Calculated properties

We ran PW6B95-D3(BJ)//ωB97X-D3(BJ) on the reactant complex of the gas-phase ligand exchange MoO2(acac)2 + SiH2I2 → MoO2(acac)I + SiH2IOC(CH3)(CHC(CH3)(O)) (singlet; acac: acetylacetonate) (remark: not checked against measurements) and found that its relative enthalpy ΔH at 298 K (isolated reactants taken as zero) is -31.8 kJ mol⁻¹.
We ran ωB97M-V//ωB97X-D3(BJ) on the reactant complex for gas-phase abstraction from Ta(CH$_3$)$_3$Cl$_2$ by GeH$_3$ to give Ta(CH$_3$)$_3$Cl and GeH$_3$Cl (doublet spin state) (remark: not checked against measurements; strong spin-orbit coupling is left out) and found that its relative enthalpy ΔH at 298 K (isolated reactants taken as zero) is -5.1 kJ mol⁻¹.
When an intermediate of the gas-phase ligand exchange Rh(CH2CHCH2)(CO)2 + GeH4 → RhH(CO)2 + GeH3CH2CHCH2 (singlet, whose only reacting bonds are the old Rh-C and the new Rh-H) is calculated with ωB97M-V//ωB97X-D3(BJ) (remark: not checked against measurements), the relative enthalpy ΔH at 298 K (isolated reactants taken as zero) is -21.7 kJ mol⁻¹.
We ran ωB97M-V//ωB97X-D3(BJ) on the reactant complex of the gas-phase protolysis Cu(acac)2 + HN(CH3)2 → Cu(N(CH3)2)(acac) + Hacac (doublet; Hacac: acetylacetone (enol), acac: acetylacetonate) (remark: not checked against measurements) and found that its relative enthalpy ΔH at 298 K (isolated reactants taken as zero) is -54.4 kJ mol⁻¹.
When the reactant complex of the gas-phase ligand exchange Ru(acac)2(CO)2 + Al(CH3)2Cl → Ru(acac)Cl(CO)2 + Al(acac)(CH3)2 (singlet; acac: acetylacetonate) is calculated with PW6B95-D3(BJ)//ωB97X-D3(BJ) (remark: not checked against measurements), the relative enthalpy ΔH at 298 K (isolated reactants taken as zero) is -98.6 kJ mol⁻¹.
We ran PBE0-D3(BJ)//ωB97X-D3(BJ) on the product complex of the gas-phase ligand exchange Ir(CH2CHCH2)(CO)3 + SiH3N(CH3)2 → Ir(N(CH3)2)(CO)3 + SiH3CH2CHCH2 (spin singlet) (remark: not checked against measurements) and found that its relative enthalpy ΔH at 298 K (isolated reactants taken as zero) is 53.1 kJ mol⁻¹.
We ran PBE0-D3(BJ)//ωB97X-D3(BJ) on the product complex of the gas-phase protolysis MnCp2 + CH3OH → Mn(CH3O)Cp + CpH (sextet) (remark: not checked against measurements; a ground state's spin is unsure) and found that its relative enthalpy ΔH at 298 K (isolated reactants taken as zero) is 9.2 kJ mol⁻¹.
We ran ωB97M-V//ωB97X-D3(BJ) on the reactant complex of the gas-phase protolysis MoO2(CH3O)Cl + CH3OH → MoO2(CH3O)2 + HCl (singlet) (remark: not checked against measurements) and found that its relative enthalpy ΔH at 298 K (isolated reactants taken as zero) is -45.9 kJ mol⁻¹.
When the reactant complex of the gas-phase abstraction Mo((CH3)3CN)2Cl2 + CH3 → Mo(CH3C(CH2)(CH3)N)((CH3)3CN)Cl2 + CH4 (doublet spin state) is calculated with PW6B95-D3(BJ)//ωB97X-D3(BJ) (remark: not checked against measurements), the relative enthalpy ΔH at 298 K (isolated reactants taken as zero) is -8.6 kJ mol⁻¹.
When the reactant-side complex (gas-phase ligand exchange, MoH(O)$_2$Cl + BH$_3$ → MoH$_2$(O)$_2$ + BH$_2$Cl) (spin singlet) is calculated with r²SCAN-D4//ωB97X-D3(BJ) (remark: not checked against measurements), the relative enthalpy ΔH at 298 K (isolated reactants taken as zero) is -149.4 kJ mol⁻¹.
We ran PW6B95-D3(BJ)//ωB97X-D3(BJ) on the product complex (PC) for the ligand exchange InCl$_3$(g) + Ga(CH$_3$)$_3$(g) → In(CH$_3$)Cl$_2$(g) + Ga(CH$_3$)$_2$Cl(g) (spin singlet) (remark: not checked against measurements) and found that its relative enthalpy ΔH at 298 K (isolated reactants taken as zero) is -163.8 kJ mol⁻¹.
When the reactant complex of the gas-phase ligand exchange Nb(CH3)2Cl3 + Al(CH3)3 → Nb(CH3)3Cl2 + Al(CH3)2Cl (singlet) is calculated with PBE0-D3(BJ)//ωB97X-D3(BJ) (remark: not checked against measurements), the relative enthalpy ΔH at 298 K (isolated reactants taken as zero) is -33.0 kJ mol⁻¹.
When the product complex of the gas-phase abstraction Sb(N(CH3)2)3 + O → Sb(CH3NCH2)(N(CH3)2)2 + OH (triplet) is calculated with ωB97M-V//ωB97X-D3(BJ) (remark: not checked against measurements), the relative enthalpy ΔH at 298 K (isolated reactants taken as zero) is -215.4 kJ mol⁻¹.
When the reactant complex of the gas-phase oxidative addition Rh(C2H4)(acac) + CH4 → RhH(C2H4)(acac)(CH3) (singlet; acac: acetylacetonate) is calculated with PW6B95-D3(BJ)//ωB97X-D3(BJ) (remark: not checked against measurements), the relative enthalpy ΔH at 298 K (isolated reactants taken as zero) is -46.7 kJ mol⁻¹.
We ran r²SCAN-D4//ωB97X-D3(BJ) on an intermediate of the gas-phase ligand exchange NbCp(CO)4 + AlH3 → NbH(CO)4 + AlH2Cp (on the singlet surface, new bonds made with the old ones still present) (remark: not checked against measurements) and found that its relative enthalpy ΔH at 298 K (isolated reactants taken as zero) is 18.7 kJ mol⁻¹.
We ran ωB97M-V//ωB97X-D3(BJ) on the gas-phase Pt(acac)2···(CH3)2NNH2 reactant complex for protolysis to Pt(CH3N(CH3)NH)(acac) + acetylacetone (singlet; Hacac: acetylacetone (enol), acac: acetylacetonate) (remark: not checked against measurements) and found that its relative enthalpy ΔH at 298 K (isolated reactants taken as zero) is -29.1 kJ mol⁻¹.